DFT results

aqueous conversion of [Zn(C3H10N2)(H2O)4]²⁺ (octahedral, singlet, ligand bound by 2 amine N) to [Zn(C3H10N2)(H2O)2]²⁺ (tetrahedral, singlet, ligand bound by 2 amine N), balanced by liquid water; ligand, in any protonation state: 1,3-diaminopropane by LC-ωPBE-D3(BJ)/SMD//B3LYP-D4 with no outer waters (remark: not checked against measurements) → standard ΔG at 25 °C -6.6 kJ/mol